Computed values

- LiInO2 (space group I41/amd): PET-MAD-S 1.6 (machine-learned potential) average volume per atom 10.9 A^3/atom
- L11 NiCu: EAM (force field) average volume per atom 11.4 A^3/atom
- BaPbTi2O6 (space group Amm2): GW (G₀W₀@PBE) theoretical Eg^dir 3.611 eV
- monoclinic TaMo₃S₅Se₃ (space group Pm), +1.5% uniaxial strain along [001]: PBE+D3(BJ) theoretical bandgap energy 0.00 eV
- CsK2MnF6 (space group I4/mmm): PBE+U net spin moment 0.40 μ_B/atom
- fluorite-type NiSi₂, +1.2% uniaxial strain along [001]: PBEsol DOS within ~0.2 eV of EF 0.298 states/eV per atom, average band velocity magnitude at EF 6.643 10⁵ m/s, E_strain 0.338 meV/atom, tension-positive uniaxial stress 0.945 GPa
- CaPbTi2O6 (space group P4/mmm): AM05 ΔHf -2.78 eV/atom
- rhombohedral Mn-Co compound Mn₃Co₄ (space group R3̄m): PET-OMat-S (machine-learned potential) average volume per atom 10.3 A^3/atom
- orthorhombic Ti₂N₂FBr (space group Pmm2): LDA average volume per atom 13.8 A^3/atom
- hexagonal Be₂InN₂Cl (space group P6̄m2), on the lattice of Be2YN2Cl: PBE (remark: without LO-TO splitting) highest phonon wavenumber at q = 0 (without LO–TO splitting) 727 cm-1
- cubic ZrSiO₄ (space group F4̄3m): PBE0@PBE theoretical Eg^dir 7.250 eV
- orthorhombic Fe-Ni-Cd-Zn compound FeNiCdZn (space group Pmm2), +1.2% biaxial strain in the (001) plane: MACE-MPA-0 (machine-learned potential) average volume per atom 14.6 A^3/atom